- β-Ga2O3 (C2/m) with Ta on 2.5% of the Ga sites (9.5×10²⁰ cm⁻³), periodic array of neutral dopants, site beside 6 O, at the undoped r2SCAN lattice, site symmetry m, no spin-orbit coupling: DFT-r2SCAN (remark: not checked against measurements) band-center energy of the second-lowest Ta d level in the majority-spin conduction band, referenced to the VBM 4.68 eV, second-lowest majority-spin Ta d resonant band minimum in the conduction band relative to the VBM 4.56 eV, top of the second-lowest majority-spin Ta d-derived conduction-band level, measured from the valence band maximum 4.93 eV, filling fraction of the second-lowest Ta d level in the conduction band for the majority spin 0.0 %, share on Ta of the second-lowest majority-spin Ta d level in the conduction band 69 %